Crystal & Symmetry & Method & ΔHf [eV per atom] & expt. \\
\hline
SnGeSi & Imm2, orthorhombic & MACE-MPA-0 (machine-learned potential) & 0.09 & - \\
AgReO4 & I41/a & PBE & -1.29 & formation enthalpy -176 kcal/mol (298 K) \\
Al4Ni3 & C2/m, monoclinic & vdW-DF-cx & -0.38 & - \\
ordered ThAs0.25P0.75 & Im-3m, cubic & PBEsol & -1.22 & - \\